First-principles data

* Na2SrBi3ReO13 in P-3: vdW-DF-cx cell volume per atom 15.5 A^3/atom
* CaPoO3 in Pnma: r²SCAN cell volume per atom 15.1 A^3/atom